Calculations on monoclinic Cs$_2$NaAs$_7$ (space group P2$_1$, No. 4) with r2SCAN+rVV10 yield a D$_{calc}$ of 4.10 g cm⁻³, an energy relative to the most stable decomposition products of 39 meV/atom and an E$_{coh}$ of 2.83 eV atom⁻¹.